Computed values

CAM-B3LYP predicts that ordered Mg0.75Hg0.25O (P-6m2, no. 187) has a calculated smallest direct gap of 4.063 eV.